Within r2SCAN+rVV10, the ScTaO4(100) surface [Pmn21, no. 31] (5.9 Å film) is found to have a computed smallest direct gap of 4.748 eV.
Cs2BaI4 [C2/m] was studied in HSE12, where its computed smallest direct gap equals 4.912 eV and its hole mass (harmonic mean over directions) equals 0.939 m_e.
The (100) surface of SrCaSb [I4/mmm] (9.7 Å film) was studied in HSE12s, where its computed smallest direct gap equals 0.308 eV.
A sheet of ZrS2I2 [C2/m] (4 layers) was studied in HISS+SOC, where its computed smallest direct gap equals 2.548 eV.
A film, in (010) orientation, of Sr2ScSbO6 (about 11 Å thick) was studied in HISS+SOC, where its computed smallest direct gap equals 4.442 eV.
The (010) surface of CdZn3S3Se [Cm] (9.8 Å film) was studied in DFT-HSE06, where its computed smallest direct gap equals 3.204 eV.
Within DFT (LDA), a film, in (010) orientation, of HgGa2Se2 (about 9 Å thick ({11-20} on the underlying hexagonal axes), with S for the outermost Se) is found to have a computed smallest direct gap of 0.831 eV.
Within DFT-HSE06, the (010) surface of Cu2HgIn2S5 [Cm] (5.9 Å film) is found to have a computed smallest direct gap of 0.640 eV.
Within HSEsol, ScGeTaO6 [P42nm, no. 102] is found to have a computed smallest direct gap of 3.991 eV.
The (001) surface of LiPF6 [Fm-3m] (14.6 Å film) was studied in DFT-HSE06, where its computed smallest direct gap equals 10.11 eV.
Within DFT-r2SCAN, the CsGeBiBr6(11-20) surface [P312, no. 149] (7.3 Å film) is found to have a computed smallest direct gap of 3.252 eV.
The (110) surface of Sr2SnS3 [C2/c] (10.8 Å film) was studied in DFT-HSE06, where its computed smallest direct gap equals 2.717 eV.
the Zn2SeTe(110) surface [I-42d, no. 122] (14.5 Å film) was studied in N12-SX, where its computed smallest direct gap equals 2.555 eV. In experiments on bulk ZnSe0.5Te0.5 (alloy, F-43m), the band gap is 2.3 eV.
Within HSEsol, the TlO3Cl(11-20) surface [R3m, no. 160] (11.9 Å film) is found to have a computed smallest direct gap of 5.593 eV.
The (100) surface of Ba2PbF6 [Immm] (4.3 Å film) was studied in DFT-HSE06, where its computed smallest direct gap equals 6.418 eV.
Within HISS, the Ca2ZrO4(100) surface [Pbam, no. 55] (5.7 Å film) is found to have a computed smallest direct gap of 3.710 eV.